Relaxed structures from a DFT study of the aqueous half-reaction [TeO2F(OH)3]²⁻ + 2 H⁺ + 2 e⁻ ⇌ [TeO2F(OH)]²⁻ + 2 H2O

They can include metastable forms and fragments. Learned potentials proposed many of the starting structures.

A dissolved species (1 F, 1 H, 3 O and 1 Te atoms, charge -2, singlet), relaxed in B3LYP-D4 in a continuum of water:
6
pbc="F F F"
Te 0.36 -0.252 0.467
F 1.235 -2.307 0.534
O -0.433 1.729 0.492
O 1.084 -0.038 -1.258
O -1.317 -1.021 0.093
H -0.929 1.888 -0.328

A dissolved species with 12 outer waters (1 F, 25 H, 15 O and 1 Te atoms, charge -2, singlet), relaxed in B3LYP-D4 in a continuum of water:
42
pbc="F F F"
Te -0.541 0.116 1.289
F 0.853 -1.868 1.129
O -1.74 1.763 1.416
O 0.965 1.101 0.739
O -1.27 -0.465 -0.361
H -1.719 2.276 0.568
O -2.596 -2.773 0
H -2.111 -1.923 -0.189
H -1.885 -3.374 0.317
O 2.341 -1.778 -1.132
H 1.75 -1.918 -0.356
H 2.885 -1.014 -0.831
O -1.73 3.073 -1.072
H -2.305 2.354 -1.422
H -0.826 2.822 -1.371
O 3.569 2.43 -1.955
H 3.834 2.07 -2.815
H 2.579 2.38 -1.952
O -3.725 -1.828 2.324
H -4.531 -2.335 2.497
H -3.359 -2.212 1.487
O -0.401 -4.172 1.039
H 0.12 -3.327 1.082
H 0.067 -4.723 0.394
O 3.475 0.469 0.079
H 3.67 1.138 -0.614
H 2.543 0.682 0.364
O -0.891 3.386 3.446
H -1.695 3.741 3.853
H -1.216 2.809 2.71
O 0.294 -0.456 -2.542
H 1.083 -0.931 -2.194
H -0.318 -0.47 -1.755
O -3.189 0.799 -1.683
H -2.488 0.304 -1.167
H -3.115 0.467 -2.59
O 0.85 2.143 -1.69
H 0.672 1.307 -2.182
H 0.891 1.807 -0.745
O 3.245 -1.442 2.295
H 3.612 -0.798 1.664
H 2.353 -1.632 1.924
